{"formula": "ordered Ge₀.₇₅Sn₀.₂₅", "sg": "P4̄m2", "xc": "PET-OMat-S (machine-learned potential)", "energy of formation [eV/atom]": 0.0}
{"formula": "RbZnScN2", "sg": "P-4m2", "xc": "MACE-MPA-0 (machine-learned potential)", "bulk modulus [GPa]": 49}
{"formula": "ZrSnS₂Se₂", "sg": "C2", "case": "-1.5% uniaxial strain along [010]", "xc": "DFT (PBEsol)", "remark": "doubtful: it relaxed to a cell whose proportions differ from the given one's by over 8%", "volume [Å³/atom]": 29}
{"formula": "Bi₃Sb", "sg": "Pm", "xc": "DFT (PBEsol)", "bulk modulus [GPa]": 39}
{"formula": "ordered GeHf₀.₅Ti₀.₅O₄", "sg": "Immm", "xc": "DFT (PBE)", "remark": "doubtful: it includes the strain energy of another functional's geometry", "energy of formation [eV/atom]": -2.3}
{"formula": "NaLaGe₂O₆", "sg": "I4̄2m", "xc": "DFT (PBEsol)", "calculated band gap [eV]": 1.4}
{"formula": "CoCu", "sg": "P6̄m2", "case": "+2% uniaxial strain along [11-20]", "xc": "r2SCAN meta-GGA", "density of states within about 0.2 eV of the Fermi level [states/eV per atom]": 0.589, "mean Fermi velocity [10⁵ m/s]": 4.842, "spin polarisation near the Fermi level [%]": -53.28, "largest spin moment on one atom [μB]": 1.984}
{"formula": "NbInS₂", "sg": "P6̄m2", "xc": "DFT (PBE)", "density of states within about 0.2 eV of the Fermi level [states/eV per atom]": 0.365}